Computed values

Calculations on BCl3(ads) on clean Ir(111) (associative (non-dissociative) adsorption at 0.98 nm⁻²) with vdW-DF2 (remark: at best metastable, as a reacted form is lower in r2SCAN+rVV10) yield a d_min(B_ads-Ir_surf) of 2.16 Å.